DFT results

formula  space group  case  functional  remark  result
Ni2CuSn  I4/mmm  -  GGA-PBEsol  -  elastic Debye temperature 335.8 K
Mg6PtIn2  P-62m  -  MS1  doubtful  density of states within about 0.2 eV of the Fermi level 0.319 states/eV per atom
27R-SiC  -  -0.8% biaxial strain in the (0001) plane  r²SCAN  -  strain normal to the (0001) plane 0.145 %
RhAl3  Pm-3n  -  SOGGA11  -  bulk modulus 125 GPa
Zr3CN  R-3  -  GGA-PBEsol  -  lowest optical phonon at the zone centre (negative if imaginary) 137.1 cm⁻¹; resistivity from phonons at 300 K (in the basal plane) 87.35 μΩ cm; resistivity from phonons at 300 K (along c) 72.43 μΩ cm; electron-phonon coupling constant λ 0.677; electrons' mean free path at 300 K 2.039 nm
GaAl3P2Sb2  R3m  -  N12  -  volume 23.9 Å³ per atom
Pb2P2Te5  P-3m1  -  BEEF-vdW  doubtful: the gap is so narrow that the bands may be inverted  mean electron mass 0.10 electron masses
LiFeF4  Cmmm  -  HSE06  -  net moment 0.00 μB per atom
ZrWN  Imma  -  BEEF-vdW  -  volume 13.8 Å³ per atom
Nb2W3  R-3m  -  GGA-PBEsol  -  volume 16.3 Å³ per atom
WTiPd4  P4/mmm  -  PET-OMAD-S (machine-learned potential)  -  energy of formation -0.31 eV per atom
SrCaNI  P-3m1  -  GGA-PBEsol  doubtful  hole mass (harmonic mean over directions) 3.941 m_e